Simulation summary

compound; symmetry; system; method; remark; E_b (positive if bound) [eV]
Cu; Fm-3m; Ru-F pair (Ru on Cu's site and F on Cu's site), 108-site supercell, 4.05 Å apart, on lattice sites 3.57 Å apart, sharing no host neighbours; RPBE on rescaled r2SCAN geometries; the same calculation in r2SCAN missed its lab check on indium's pairs in Cu and Ag; 0.005